{"compound": "otherwise hydrogen-terminated 4H-SiC(0001) surface with steps one bilayer high", "system": "reaction SiH3Cl(g) → SiH3* + Cl* (dissociative adsorption; SiH3 goes to the C atom and Cl to the Si atom) at an atom of a step's edge and the lower terrace's nearest (bare C and bare Si), 2.62 nm² supercell", "method": "RPBE//r2SCAN+rVV10", "remark": "not checked against measurements", "adsorption energy before reaction (negative if bound) [eV]": 0.15, "reaction energy (from the separated reactants to the product) [eV]": -1.85}
{"compound": "otherwise H-terminated Si(110)", "system": "reaction Si2H6(g) → SiH3* + SiH3* (dissociative adsorption) at two bonded surface atoms (bare Ge and bare Ge), 1.25 nm² supercell", "method": "HSE06-D3(BJ)//r2SCAN+rVV10 with a CCSD(T) cluster correction", "remark": "not checked against measurements", "adsorption energy before reaction (negative if bound) [eV]": -0.45, "reaction energy (from the separated reactants to the product) [eV]": -2.28}
{"compound": "α-quartz SiO2(0001) with 9.7 geminal silanols per nm²", "system": "etch step (*O)SiF3 + HF(g) → *OH + SiF4(g) (HF breaking the last Si-O back bond; once the site has reacted with 1 HF), 1.44 nm² cell", "method": "rev-vdW-DF2//r2SCAN+rVV10", "remark": "not checked against measurements", "adsorption energy before reaction (negative if bound) [eV]": -0.49, "reaction energy (from the separated reactants to the separated products) [eV]": -0.38, "reaction energy (from the separated reactants to the adsorbed products, before desorption) [eV]": -0.54, "desorption energy of the gaseous product [eV]": 0.16}
{"compound": "amorphous Si2N2O with surface concentrations [NH2] = 1.7 nm⁻², [OH] = 3.4 nm⁻² and [NH] = 3.4 nm⁻²", "system": "etch step (*NH)2(*O)SiF + HF(g) → (*NH)(*O)SiF2 + *NH2 (HF breaking the Si-N back bond), at the Si initially coordinated to one F (1.59 Å), one O (1.64 Å) and two N (1.69, 1.71 Å), cleavage of its 1.71 Å bond, 1.18 nm² surface cell", "method": "r2SCAN+rVV10", "remark": "not checked against measurements; one patch of a glass that a learned potential made; one site of one small amorphous model; the surface is metastable, as it has a lower form", "adsorption energy before reaction (negative if bound) [eV]": -0.66}
{"compound": "Cl-terminated Ge(111)", "system": "reaction SiH2(g) + Cl* → SiH2Cl* (insertion in a surface bond) at a surface Ge atom, 1.25 nm² supercell", "method": "HSE06-D3(BJ)//r2SCAN+rVV10", "remark": "not checked against measurements; a structure isn't fully relaxed", "adsorption energy before reaction (negative if bound) [eV]": -0.45}
{"compound": "Si(100)-(2×1)-H with singly H-terminated dimer atoms", "system": "reaction Si-H* + Ru(EtCp)(dmpd) → Si-Ru(EtCp)* + Hdmpd (ligand exchange on a hydrogen-ended surface; dmpd = 2,4-dimethylpentadienyl), 1.18 nm² supercell", "method": "HSE06-D3(BJ)//r2SCAN+rVV10 with a ωB97M-V cluster correction", "remark": "not checked against measurements", "adsorption energy before reaction (negative if bound) [eV]": -0.70, "reaction energy (from the separated reactants to the separated products) [eV]": 1.04, "reaction energy (from the separated reactants to the adsorbed products, before desorption) [eV]": -0.69, "desorption energy of the gaseous product [eV]": 1.73}
{"compound": "bare anatase TiO2(101)", "system": "ligand transfer O* + SO2Cl2 → O-SO2Cl* + Cl*, which hands Cl to a top Ti atom (originally bonded to 5 O), 1.55 nm² supercell", "method": "HSE06-D3(BJ)//r2SCAN+rVV10", "remark": "not checked against measurements", "adsorption energy before reaction (negative if bound) [eV]": -0.79, "reaction energy (from the separated reactants to the product) [eV]": -1.84, "reaction energy (from the separated reactants to the product, at the best site found) [eV]": -2.20}
{"compound": "(100) HfF4 surface", "system": "ligand transfer F* + TiCl4 → Cl* + TiFCl3, which hands Cl to a top Hf atom (originally bonded to 6 F), 1.52 nm² supercell", "method": "RPBE//r2SCAN+rVV10", "remark": "not checked against measurements", "adsorption energy before reaction (negative if bound) [eV]": 0.70, "reaction energy (from the separated reactants to the separated products) [eV]": 0.11, "reaction energy (from the separated reactants to the adsorbed products, before desorption) [eV]": 0.93, "desorption energy of the gaseous product [eV]": -0.82}
{"compound": "(110) face of rutile SnO2 without adsorbates", "system": "ligand transfer O* + CCl4 → O-CCl3* + Cl*, which hands Cl to a top Sn atom (originally bonded to 5 O), 1.29 nm² supercell", "method": "HSE06-D3(BJ)//r2SCAN+rVV10", "remark": "not checked against measurements; sensitive to the slab's thickness", "adsorption energy before reaction (negative if bound) [eV]": -0.93, "reaction energy (from the separated reactants to the product, at the best site found) [eV]": -2.70}
{"compound": "(0001) surface of β-Si3N4 terminated by NH2 (6.0 nm⁻²) and NH (6.0 nm⁻²)", "system": "etch step (*N)2(*NH)Si(OH) + H2O(g) → (*N)2Si(OH)2···*NH2 (H2O adding across the Si-N back bond (to *NH)), cell area 1.50 nm²", "method": "RPBE//r2SCAN+rVV10", "remark": "not checked against measurements", "adsorption energy before reaction (negative if bound) [eV]": -0.25, "reaction energy (from the separated reactants to the product) [eV]": 1.73}
{"compound": "hydroxylated Y2O3 (bixbyite) (111), 3.1 bridging OH/nm^2", "system": "reaction O-H* + HfCl4 → O-HfCl3* + HCl (first ligand exchange), 1.94 nm² supercell", "method": "HSE06-D3(BJ)//r2SCAN+rVV10", "remark": "not checked against measurements", "adsorption energy before reaction (negative if bound) [eV]": -3.93}
{"compound": "bare In0.5Ga0.5As(110) surface", "system": "reaction PH3(g) → PH2* + H* (dissociative adsorption; PH2 goes to the Ga atom and H to the As atom) at two bonded surface atoms (bare Ga and bare As), 1.46 nm² supercell", "method": "HSE06-D3(BJ)//r2SCAN+rVV10", "remark": "not checked against measurements; one random arrangement of the alloy", "adsorption energy before reaction (negative if bound) [eV]": -0.90, "reaction energy (from the separated reactants to the product) [eV]": -0.66}